Ba₃PbO₄ in No. 65 / MACE-MPA-0 (machine-learned potential) (remark: without LO-TO splitting) / top optical phonon 357 cm⁻¹
Zr3NbCN2 in Imm2 / r2SCAN / computed band gap 0.00 eV
C₃H₆CrN₂O₆ in No. 11 / PBEsol0 / computed smallest direct gap 3.637 eV
PdNiCu₃ in No. 15, on the lattice of PdAuCu3 / HSE12 / density of states within about 0.2 eV of the Fermi level 0.268 states/eV per atom